First-principles data

AlN(0001), with NH2 on three in four of the top Al atoms and NH3 on the rest, reaction Ru(tmm)(CO)3 → Ru(tmm)(CO)2* + CO (Ru(tmm)(CO)3 = tricarbonyl(trimethylenemethane)ruthenium), 1.00 nm² cell by ωB97M-V//r²SCAN+rVV10 (remark: r2SCAN+rVV10 missed its lab check on barriers; the polar slab has an unscreened field; the saddle may be that of another motion) => Ea from the adsorbed state 2.05 eV, transition-state energy referenced to the reactants at infinite separation 1.50 eV
methylated a-SiO2 representing SiOCH, with surface densities of 2.8 nm⁻² for Si-CH3 and 1.4 nm⁻² for OH, reaction O-H* + SiMe2(nBu)(NMe2) → O-SiMe2(nBu)* + HNMe2 (SiMe2(nBu)(NMe2) = butyl(dimethylamino)dimethylsilane), slab cell with a surface area of 1.45 nm² by optB88-vdW//r²SCAN+rVV10 (remark: r2SCAN+rVV10 missed its lab check on barriers; one patch of a glass that a learned potential made; the slab may have a lower form) => Ea from the adsorbed state 0.52 eV, transition-state energy referenced to the reactants at infinite separation -0.80 eV
bare TiN(100), reaction RuCp2 → C10H9Ru* + H* (by C-H scission, with the H going to the surface's N; RuCp2 = bis(cyclopentadienyl)ruthenium) at a full inhibitor layer of bis(dimethylamino)dimethylsilane (bound by SiMe2(NMe2)2 → SiC4H12N* + C2H6N*; 1.1 per nm²), 1.78 nm² cell by optB88-vdW//r²SCAN+rVV10 (remark: not checked against measurements; its electronic state is in doubt) => Ea from the adsorbed state 1.64 eV
Si(100)-(2×1), with one Cl on each dimer atom, reaction MoO2Cl2 → MoO2Cl2(Cl)* (in which the surface's Si-Cl bond parts, with what it took from the surface in brackets), 1.18 nm² cell by optB88-vdW//r²SCAN+rVV10 (remark: r2SCAN+rVV10 missed its lab check on barriers) => Ea from the adsorbed state 0.46 eV, transition-state energy referenced to the reactants at infinite separation 0.07 eV